Compound & Symmetry & Functional & Remark & Result \\
\hline
Tb$_{10}$Si$_3$Sb$_3$ & P$\bar{6}$2m & r²SCAN+rVV10 & 4f moments left out & magnetic moment per atom 0.00 Bohr magnetons per atom \\
AgCuInGaTe$_4$ & I$\bar{4}$ & r²SCAN+rVV10 & - & mass per unit volume 6.00 g/cm^3; signed distance to the hull of all other phases (positive above) 5 meV per atom; energy of cohesion 3.19 eV atom⁻¹ \\